Calculated properties

DFT (r2SCAN) gives a v_O-Ti_Hf pair in monoclinic HfO₂ (P2₁/c, no. 14) (on the O site with 3 Hf neighbours at a mean 2.08 Å, net spin 1 μB at charge +1 and 2 μB at charge 0) (remark: the spin is unsure; the host also self-traps holes; such barriers missed their lab check, and real ones can be far lower) a height of the crossing point above the initial-state minimum in the configuration coordinate diagram, hole capture at q = 0 of 2.08 eV and a Marcus barrier for hole capture in charge state 0 of 1.93 eV.

hybrid DFT (HSE06) gives a Feᵢ-Ge_Si pair in Si (net spin 3 μB at charge +1 and 2 μB at charge 0) (remark: the pair isn't bound at some charges; such barriers missed their lab check, and real ones can be far lower) a classical electron capture barrier at charge +1 from the configuration coordinate diagram of 0.20 eV, a Marcus activation energy for electron capture by the defect in charge state +1 of 0.17 eV and a Marcus barrier for hole capture in charge state 0 of 1.12 eV.